epsilon-Ag3Sn, ε_biax = +2% in the (100) plane | r²SCAN | theoretical energy gap 0.00 eV [observed: unstrained Ag3Sn (Pmmn): band gap = 0 eV (a metal, no gap)]
AgNi3Cu3Al (R3m) | HSE | theoretical energy gap 0.00 eV
SrNb2Se6 (P-31m) | MN12-L | theoretical energy gap 0.95 eV
Fe2IrRh3Pt3 (Cm), ε_biax = +1.5% in the (010) plane | GGA-PBEsol (remark: not the ground state) | theoretical energy gap 0.00 eV
InGaPAs (Cm) | LAK | theoretical energy gap 0.97 eV
Ag7Al (Fmmm), +4.5% shear deformation between [010] and [100] | AM05 | theoretical energy gap 0.00 eV
ZnN3 (P21/c) | rev-vdW-DF2 | theoretical energy gap 1.82 eV
K2TeO4 (I4/mmm) | HSE | theoretical energy gap 2.81 eV
TeO2 (Aea2) | LDA | theoretical energy gap 0.00 eV [observed: TeO2 (amorphous): optical gap = 3.79 eV (bulk glass)]
FeRh2S4 (P-1) | LDA | theoretical energy gap 0.00 eV
La3ZnO (Pm-3m) | MVS | theoretical energy gap 0.00 eV
CaNiO2 (Pmmn), at 2 GPa | HSE | theoretical energy gap 3.55 eV
C4H11NO2 (P21/c), at 4.5 GPa | DD-r2SCANH | theoretical energy gap 8.99 eV
fcc Fe | HSE | theoretical energy gap 0.00 eV [observed: band gap = 0 eV (gamma, metallic, no gap)]
HfTiZr2O2 (P1), at 4.5 GPa | GGA-PBEsol | theoretical energy gap 0.00 eV
rock-salt InAs, at 2 GPa | HSE | theoretical energy gap 0.00 eV [observed: InAs (phase not stated) at ambient pressure: band gap = 0.36 eV (direct, approximate value)]